Simulation summary

GGA-PBEsol gives C substituting for Si in C54-titanium disilicide (remark: not checked against measurements) a lowest principal value of the elastic dipole (positive if it expands the crystal) of -11.3 eV, a middle principal value of the elastic dipole (positive if it expands the crystal) of -6.5 eV and a highest principal value of the elastic dipole (positive if it expands the crystal) of -3.5 eV.
r²SCAN predicts that a missing C atom paired with a missing C atom in 3C-carborundum [F-43m] (in its lowest form at each charge) (remark: not checked against measurements) has a lowest principal value of the elastic dipole (positive if it expands the crystal) (charge +2, Fermi level at the valence band top) of -18.9 eV, a middle principal value of the elastic dipole (positive if it expands the crystal) (charge +2, Fermi level at the valence band top) of -7.4 eV and a highest principal value of the elastic dipole (positive if it expands the crystal) (charge +2, Fermi level at the valence band top) of 18.5 eV.